Calculated properties

At the r2SCAN, at 0 K, by one route level, Mg2O12Zr5 [P1, no. 1] shows a spontaneous polarisation of 39.9 μC/cm².